DFT results

With r2SCAN, we obtain for Ta4AlC2 [Cmcm] an electronic DOS at the Fermi energy of 0.35 per eV per atom.